Simulation summary

Mg24In2Te13Se13(11-20) slab in R3; r²SCAN; surface energy: 0.49 J/m2
BaLaBiBeS5(2 1 0) slab in P212121; r2SCAN+rVV10; surface energy: 0.63 J/m2
B4As3P in Pmn21, (100) surface; r2SCAN+rVV10; surface energy: 1.62 J/m2
Li2TiN2 in Ibca, (101) surface; r²SCAN; surface energy: 1.74 J/m2
GaAl3Te6(0 0 1) slab in P21; r2SCAN+rVV10; surface energy: 0.12 J/m2
YIn30MoSe40S8 in P1, (001) surface; r2SCAN+rVV10; surface energy: 0.35 J/m2
Al5C3N(21-30) slab in P63/mmc; r²SCAN; surface energy: 1.94 J/m2
MAX-phase niobium gallium carbide(10-11) slab; r²SCAN; surface energy: 2.25 J/m2
CuTiS2 in R3m, (10-11) surface; r²SCAN; surface energy: 0.56 J/m2
lanthanum yttrium oxide (LaYO3) in R-3, (01-12) facet; r²SCAN; surface energy: 1.01 J/m2
Ir2CuB in P63/mmc, (10-10) surface; r²SCAN; surface energy: 2.17 J/m2
TlIn2F7(1 1 0) slab in Cmmm; r2SCAN+rVV10; surface energy: 0.43 J/m2